compound	symmetry	case	method	result
Cs2AgBiF6	Fm-3m	-	HSE06	calculated smallest valence-to-conduction band gap at the same k-point 5.105 eV
kyawthuite (BiSbO₄)	-	+3.6% shear strain between [010] and [001]	SCAN	calculated energy gap 3.13 eV
PdAu	R-3m	+1% biaxial strain in the (0001) plane	EAM (force field)	mean atomic volume 16.0 Å^3/atom
Na₃Ca₃NiAs₄	P6₃mc, No. 186	-	PBE	mean atomic volume 24.4 Å^3/atom